First-principles data

## Fe3PtNi8 (P2/m, #10), neutral Ni monovacancy (site 1 of 5), 24-atom host supercell, chemical potentials taken from the elemental phases
r2SCAN results
defect formation enthalpy ΔHf: 1.8 eV

## Ru2NiB2 (P4/mbm, #127), neutral H at an interstitial site, 40-atom host supercell, chemical potentials taken from the elemental phases
r2SCAN+SOC results
defect formation enthalpy ΔHf: 0.6 eV

## Ag2SbBS4 (Pmn21), neutral B-on-S antisite (site 1 of 3), 32-atom cell, from the pure elements
PBEsol results
defect formation enthalpy ΔHf: 3.4 eV

## Mg3Y3AgCuZn (P-6, #174), neutral Zn interstitial, 27-atom host supercell, chemical potentials taken from the elemental phases
MS0 results
remark: doubtful: it includes the strain energy of another functional's geometry
defect formation enthalpy ΔHf: 0.7 eV

## BaCaMg (I4mm, #107), neutral Ca monovacancy, 27-atom host supercell, chemical potentials taken from the elemental phases
HSE06 results
remark: doubtful: it includes the strain energy of another functional's geometry
defect formation enthalpy ΔHf: 1.1 eV

## Nb2MoSe6 (P-1, #2), neutral Nb-on-Mo antisite defect, 36-atom host supercell, chemical potentials taken from the elemental phases
optB88-vdW results
remark: doubtful: it includes the strain energy of another functional's geometry
defect formation enthalpy ΔHf: -0.9 eV

## ZrTi2GeO8 (Cm, #8), neutral Ti interstitial, 36-atom host supercell, chemical potentials taken from the elemental phases
MACE-MPA-0 (machine-learned potential) results
defect formation enthalpy ΔHf: -0.7 eV

## Sc4SnC2Sb (P-6m2, #187), neutral Sb monovacancy, 32-atom host supercell, chemical potentials taken from the elemental phases
PET-MAD-S 1.6 (machine-learned potential) results
defect formation enthalpy ΔHf: 1.5 eV

## MgScAlO4 (Imma, #74), neutral Sc monovacancy, 28-atom host supercell, chemical potentials taken from the elemental phases
SevenNet-l3i5 (machine-learned potential) results
defect formation enthalpy ΔHf: 12.1 eV

## ordered In0.25Ga0.75S (R3m, #160), neutral S monovacancy (site 2 of 4), 32-atom host supercell, chemical potentials taken from the elemental phases
HSE06+D3(BJ) results
remark: doubtful: it includes the strain energy of another functional's geometry
defect formation enthalpy ΔHf: 2.5 eV

## Sr2Au3Al4Sb (P-4m2), neutral Au vacancy (4-fold site), 30-atom cell, from the pure elements
r2SCAN results
remark: doubtful: it includes the strain energy of another functional's geometry
defect formation enthalpy ΔHf: 0.8 eV

## Hf3Pd4Bi2Sb2 (Fmm2, #42), neutral Pd monovacancy, 33-atom host supercell, chemical potentials taken from the elemental phases
HSE06 results
remark: doubtful: it includes the strain energy of another functional's geometry
defect formation enthalpy ΔHf: 2.3 eV

## Pd6Au5In (Immm, #71), neutral Pd monovacancy (next to 7 Au, 1 In and 4 Pd), 36-atom host supercell, chemical potentials taken from the elemental phases
PBEsol results
defect formation enthalpy ΔHf: 1.1 eV

## Zn4S3Te (Amm2), neutral Zn interstitial, 32-atom cell, from the pure elements
r2SCAN results
defect formation enthalpy ΔHf: 2.6 eV

## CdHgC4N4S4 (P1, #1), neutral N monovacancy, 28-atom host supercell, chemical potentials taken from the elemental phases
PBEsol results
remark: doubtful: it relaxed to a cell whose proportions differ from the given one's by over 8%
defect formation enthalpy ΔHf: 2.7 eV

## In3SbSe2 (I4/mmm), neutral In-on-Sb antisite, 30-atom cell, from the pure elements
r2SCAN results
defect formation enthalpy ΔHf: 0.4 eV